formula	system	method	remark	M$_{tot}$ (spin) for charge state 0 [μ_B]	d(H–C), shortest bond of the H atom, q = 0 [Å]	IAO-based partial atomic charge on H at total charge 0 [e]	max. Hirshfeld spin per atom (Si, q = 0) [μ_B]
interstitial hydrogen near the interfaces of SiO$_2$ with the two polar faces of 4H-SiC (model 3)	2.3 Å into the 4H-SiC from interface 2, the C face, (000-1), of 4H-SiC against SiO2, bonded to 1 C at charge +1, bonded to 3 Si at charge -1	HSE06	one site in one model	1	1.087	0.15	0.47